First-principles data

1. BAlSbAs (No. 6), superlattice with a 1 + 1 repeat: DFT (LDA) formation energy 0.17 eV atom⁻¹
2. Zn3SSeTe (No. 8): DFT-r2SCAN (remark: doubtful: it includes the strain energy of another functional's geometry) formation energy -0.77 eV atom⁻¹
3. SbAlNAs (P3m1): DFT-PBE formation energy 0.07 eV atom⁻¹
4. EuTl2 (P63/mmc): LAK (remark: doubtful: it includes the strain energy of another functional's geometry) formation energy -0.13 eV atom⁻¹
5. PdNiZn2 (Pmmm): DFT-r2SCAN formation energy -0.40 eV atom⁻¹
6. wurtzite indium(III) antimonide: SCAN (remark: doubtful: it includes the strain energy of another functional's geometry) formation energy -0.17 eV atom⁻¹ [experiment: InSb (cubic, F-43m): formation enthalpy = -30.5 kJ/mol (298 K)]
7. Al2InPAs2 (No. 44): DFT-PBE formation energy -0.43 eV atom⁻¹
8. Mg2SSe (R3m): SevenNet-0 (machine-learned potential) formation energy -1.33 eV atom⁻¹
9. GaInCu2O4 (No. 164), superlattice with a 1 + 1 repeat: DFT (LDA) formation energy -1.36 eV atom⁻¹
10. PbSnSeS (No. 123): DFT-PBE formation energy -0.48 eV atom⁻¹
11. Ru2Cu2NbTaTi2 (No. 47), superlattice with a 1 + 1 repeat: DFT-r2SCAN formation energy -0.25 eV atom⁻¹
12. antiperovskite PdCu3N: BLYP formation energy 0.03 eV atom⁻¹
13. ZnMgSr2F8 (No. 123), superlattice with a 1 + 1 repeat: r2SCAN+SOC (remark: doubtful: it includes the strain energy of another functional's geometry) formation energy -3.55 eV atom⁻¹
14. MoNbSSeTe2 (No. 156), superlattice with a 2 + 2 repeat: DFT (LDA) (remark: doubtful: it includes the strain energy of another functional's geometry) formation energy -0.64 eV atom⁻¹
15. WAlB (Cmcm): DFT-r2SCAN formation energy -0.33 eV atom⁻¹
16. NbZrN2 (No. 123): DFT-PBE formation energy -1.33 eV atom⁻¹